{"formula": "rhombohedral BiSb3Te6", "sg": "R3m, No. 160", "case": "temperature: 900, bands: hse06, doping: 19", "xc": "Boltzmann transport with scattering in proportion to the density of states (r2SCAN's bands fitted to HSE06's, with spin-orbit coupling)", "S (n_e = 10¹⁹ cm⁻³, T = 900 K, τ⁻¹ ∝ DOS) [uV/K]": -86, "thermoelectric power for 10¹⁹ holes/cm³ at 900 K in the DOS scattering model [uV/K]": -66}
{"formula": "rhombohedral Ba3O9W2", "sg": "R-3c, No. 167", "case": "temperature: 900, bands: hse06, doping: 19", "xc": "Boltzmann transport with scattering in proportion to the density of states (r2SCAN's bands fitted to HSE06's, with spin-orbit coupling)", "S (n_e = 10¹⁹ cm⁻³, T = 900 K, τ⁻¹ ∝ DOS) [uV/K]": -592, "thermoelectric power for 10¹⁹ holes/cm³ at 900 K in the DOS scattering model [uV/K]": 549}
{"formula": "rhombohedral BiCdO3", "sg": "R3, No. 146", "case": "temperature: 900, bands: hse06, doping: 19", "xc": "Boltzmann transport with scattering in proportion to the density of states (r2SCAN's bands fitted to HSE06's, with spin-orbit coupling)", "S (n_e = 10¹⁹ cm⁻³, T = 900 K, τ⁻¹ ∝ DOS) [uV/K]": -453, "thermoelectric power for 10¹⁹ holes/cm³ at 900 K in the DOS scattering model [uV/K]": 721}